Computed values

| crystal | system | theory | electronic energy of the quintet relative to the triplet [eV] |
|---|---|---|---|
| gaseous Mo(acac)3⁻ | triplet, anion of: tris(acetylacetonato)molybdenum | PBE0-D3(BJ)//ωB97X-D3(BJ) | 0.53 |